Calculated properties

bare Al(111) surface, ordered monolayer of the alkyne C6H10 (R-C≡CH → RCC* + ½ H2, R = butyl) by r²SCAN+rVV10 on rev-vdW-DF2 geometries (remark: this kind of calculation missed its lab check) -> packing density with the lowest energy per molecule (out of 3.63, 4.15 and 4.84) 3.63 molecules/nm²